Calculated properties

When the reaction Si-Si + H2 → Si-H + H-Si of one molecule with one Si-Si bond in amorphous SiO_x network with stoichiometry x = 1.75 (represented by Si₄₀O₇₀) (at one 2.33 Å bond picked for a low transition state and as typical, with the attacked Si bonded to 3 O and 1 Si, and the leaving Si to 2 O and 2 Si at angles of 103°, 113° and 114° to the bond, with the molecule beside it, before it reacts) is calculated with r2SCAN+rVV10 (remark: the glass is a bond-switching model), the distance from the attacked Si to the leaving Si is 2.34 Å, the distance from the attacked Si to the molecule's attacking H is 4.25 Å, the distance from the molecule's attacking H to the transferred H is 0.75 Å and the distance from the leaving Si to the transferred H is 4.43 Å.